DFT results

Within LDA, the (010) surface of AgInZrTe3 (space group P21/m) (10.2 Å film) (remark: doubtful: it includes the strain energy of another functional's geometry) is found to have a surface energy of 0.54 J/m2.
Within r2SCAN, a Ge-for-Ga substitution in PbGaBO4 (space group Pnma) (1/4 substitution) is found to have a computed widest gap near the Fermi level of 2.730 eV and a computed gap between filled and empty levels of 0.000 eV.